Simulation summary

With r2SCAN meta-GGA, we obtain for Al4BFGaHNa8O26Si6 (P1) an atomic volume of 13 Å³/atom.
Calculations on the (011) surface of Sc6Ti20WC26 (Imm2) with r2SCAN meta-GGA yield a surface energy σ of 1.6 J/m².
Calculations on bismuth indate (Pnma) with HSE06 hybrid DFT yield a theoretical min. direct gap of 3.82 eV and a theoretical band gap including spin-orbit coupling of 3.38 eV.
Calculations on HoAl3 (R-3m) with r2SCAN meta-GGA yield a lowest E_f (antisite pair) of 3.42 eV.
Calculations on B4TbY (11-22) (P6/mmm) with r2SCAN+rVV10 yield a surface energy σ of 2.2 J/m².
With r2SCAN meta-GGA, we obtain for CsCuPt2Si (I-4m2) an atomic volume of 25 Å³/atom.
With HSE06 hybrid DFT, we obtain for dibarium trisilicate (P2_1/c) a theoretical band gap of 6.3 eV.
Calculations on Ba8O23Pd8 (P-1) with r2SCAN+U yield a heat of formation of -1.7 eV atom⁻¹.
With r2SCAN+rVV10, we obtain for ordered In0.75Al0.25P (P-43m) a net spin moment of 0.0 μB per atom.
Calculations on Na3LiMo6Se8 (P-1) with r2SCAN meta-GGA yield a heat of formation of -0.9 eV atom⁻¹.
Calculations on vanadia (Ama2) with r2SCAN meta-GGA yield an elongation of the equilibrium morphology of 1.01.
Calculations on Ba3Hf4O12Sr (Im-3m) with r2SCAN meta-GGA yield an atomic volume of 14 Å³/atom.